Computed values

Q: What does r2SCAN give for Ta3Sn in Pm-3n?
A: The density is 14.76 g/cc, the average distance from each atom to its closest neighbor is 2.728 angstrom, the lattice constant a is 5.300 angstrom and the average nearest-neighbor distance around Ta (CN = 14) is 3.080 angstrom.
Experiment gives it a = 5.277 Å (A15, low state of order).

Q: What does r2SCAN give for L10 AuCu?
A: The density is 14.86 g/cc, the average distance from each atom to its closest neighbor is 2.696 angstrom and the average nearest-neighbor distance around Au (CN = 12) is 2.748 angstrom.
Measurements on AuCu (tetra-auricupride, P4/mmm) find a density of 15.03 g/cm³.

Q: What does r2SCAN give for monoclinic ZrTa2MoSiGe in C2?
A: The density is 10.74 g/cc, the average distance from each atom to its closest neighbor is 2.639 angstrom, the average nearest-neighbor distance around Si (CN = 10) is 2.654 angstrom and the average nearest-neighbor distance around Ge (CN = 10) is 2.654 angstrom.

Q: What does HSE06 give for monoclinic GaSi2GeC3N in Pm?
A: The density is 4.746 g/cc, the average distance from each atom to its closest neighbor is 1.874 angstrom, the lattice constant a is 5.124 angstrom, the lattice parameter b is 3.127 angstrom, the c-axis lattice parameter is 5.428 angstrom and the lattice angle β of the conventional cell is 90.27 degrees.